Calculated properties

- monoclinic CaAu<sub>3</sub>Ga<sub>3</sub> in No. 11, bromine interstitial: r2SCAN meta-GGA (remark: with one Ga atom pushed out of its site) excess volume of the cell with one added Br atom over the pristine cell 37.8 Å³
- cubic MgHg<sub>3</sub>Te<sub>4</sub> in No. 215, bromine interstitial: r2SCAN+rVV10 excess volume of the cell with one added Br atom over the pristine cell 35.5 Å³, total magnetic moment of the cell with one extra Br atom relative to the pristine cell 0.00 Bohr magnetons